Computed values

r2SCAN predicts that V_O with added H near the a-Al₂O₃/a-SiO₂ interface (2.6 Å from interface 1 on the amorphous Al₂O₃ side) (remark: one site in one model; the passivant doesn't stay bonded at the defect; its depth differs with its charge; this method missed its lab check) has an equilibrium O-H bond length, charge state +3 of 1.009 angstrom, a harmonic O-H bond-stretching frequency, q = +3 of 2937 cm-1, an anharmonic O-H stretch wavenumber, charge state +3 of 2564 cm-1, a harmonic O-D stretching-mode wavenumber in the +3 charge state of 2138 cm-1 and an anharmonic O-D stretching frequency, charge state +3 of 1944 cm-1. r2SCAN gives V_O with NH added, near the amorphous Al₂O₃/amorphous InGaZnO₄ interface (1.5 Å from interface 1 on the amorphous InGaZnO₄ side) (remark: one site in one model; the passivant doesn't stay bonded at the defect; this method missed its lab check) an equilibrium O-H bond length, charge state +6 of 0.970 angstrom, a harmonic O-H bond-stretching frequency, q = +6 of 3688 cm-1, an anharmonic O-H stretch wavenumber, charge state +6 of 3516 cm-1, a harmonic O-D stretching-mode wavenumber in the +6 charge state of 2685 cm-1 and an anharmonic O-D stretching frequency, charge state +6 of 2593 cm-1. r2SCAN predicts that nitrogen on the oxygen site with added hydrogen near the interface of a-HfO₂ on a-InGaZn₄O₇ (6.7 Å from interface 1 on the amorphous InGaZn₄O₇ side) (remark: one site in one model; the passivant doesn't stay bonded at the defect; its depth differs with its charge; this method missed its lab check) has an equilibrium O-H bond length, charge state +6 of 1.013 angstrom, a harmonic O-H bond-stretching frequency, q = +6 of 2744 cm-1, an anharmonic O-H stretch wavenumber, charge state +6 of 2207 cm-1, a harmonic O-D stretching-mode wavenumber in the +6 charge state of 1998 cm-1 and an anharmonic O-D stretching frequency, charge state +6 of 1720 cm-1.